rock-salt SnSe in Fm-3m, #225; r2SCAN+rVV10; formation energy per atom -0.4 eV atom⁻¹ [measured: SnSe (Pnma): formation enthalpy -21.5 kcal/mol (298 K)]
HfO2 in Pmn21, no spin; r2SCAN; formation energy per atom -3.8 eV atom⁻¹ [measured: HfO2 (monoclinic, P21/c): formation enthalpy -1144.7 kJ/mol (298 K)]
Zr-Co-Ni compound ZrCoNi4 in F-43m, #216; r2SCAN; formation energy per atom -0.3 eV atom⁻¹
ZrB8 (zirconium boride) in R-3m, #166; r2SCAN; formation energy per atom -0.2 eV atom⁻¹
Ba2HfNbTe6 (barium hafnium niobium telluride) in P21/m, #11; r2SCAN+rVV10; formation energy per atom -1.2 eV atom⁻¹
Cs4Pt(N3)2 in I-42d, #122; r2SCAN+rVV10; formation energy per atom -0.2 eV atom⁻¹
MgGeBi2 in P-1, #2; r2SCAN+rVV10; formation energy per atom -0.1 eV atom⁻¹
Ga(CO3)F in P21/m, #11; r2SCAN+rVV10; formation energy per atom -1.9 eV atom⁻¹
ScSbF6 in R-3, #148; r2SCAN+rVV10; formation energy per atom -3.3 eV atom⁻¹
CuIn2O4 (copper indium oxide) in Imma, #74; r2SCAN+U; formation energy per atom -1.5 eV atom⁻¹
SnMo2O6 (tin molybdenum oxide) in Pmn21, #31; r2SCAN+U+rVV10; formation energy per atom -2.0 eV atom⁻¹
Mn2C (manganese carbide) in Pbcn, #60; r2SCAN; formation energy per atom -0.1 eV atom⁻¹
LiMn3Te4 (lithium manganese telluride) in Pm-3m, #221; r2SCAN; formation energy per atom -0.6 eV atom⁻¹
YHfGe2N5 in P3m1, #156; r2SCAN; formation energy per atom -0.9 eV atom⁻¹
TeSeO4 in Ima2; r2SCANh; formation energy per atom -0.9 eV atom⁻¹
Ra-Ag-Au compound RaAg2Au4 in C2/m, #12; r2SCAN; formation energy per atom -0.3 eV atom⁻¹
SrGePN3 in Pna21, #33; r2SCAN+rVV10; formation energy per atom -0.8 eV atom⁻¹
CrSbO4 in I41md, #109; r2SCAN+U; formation energy per atom -2.0 eV atom⁻¹
Au5SbS4 in P21, #4; r2SCAN+rVV10; formation energy per atom -0.1 eV atom⁻¹
ordered Sc0.4Ga0.6N in P3m1, #156; r2SCAN; formation energy per atom -1.2 eV atom⁻¹
Mg3FeInN4 in P63mc; r2SCAN; formation energy per atom -0.5 eV atom⁻¹
Mo9Ge (molybdenum germanide) in P-1, #2; r2SCAN; formation energy per atom 0.0 eV atom⁻¹
InSnTe (indium tin telluride) in R-3m, #166; r2SCAN+rVV10; formation energy per atom -0.3 eV atom⁻¹
TiV2Ge (titanium vanadium germanide) in P42/mmc, #131; r2SCAN; formation energy per atom -0.4 eV atom⁻¹
ZrB6 (zirconium boride) in R-3m, #166, spin-restricted; r2SCAN; formation energy per atom -0.4 eV atom⁻¹
Pb5SnO8 (lead tin oxide) in P2/m, #10; r2SCAN+rVV10; formation energy per atom -1.4 eV atom⁻¹
Ti5In9Ge6 in P21; r2SCAN; formation energy per atom -0.3 eV atom⁻¹
In3B4 (indium boride) in C2/m, #12; r2SCAN; formation energy per atom 0.1 eV atom⁻¹
RuSi2O6 in P21, #4; r2SCAN; formation energy per atom -2.3 eV atom⁻¹
AuSn2SiAs3 in Pc, #7; r2SCAN+rVV10; formation energy per atom 0.0 eV atom⁻¹
BiSnGeO5 in C2/c, #15; r2SCAN+rVV10; formation energy per atom -1.7 eV atom⁻¹
BaPt2O5 (barium platinum oxide) in Fmmm, #69; r2SCAN; formation energy per atom -1.2 eV atom⁻¹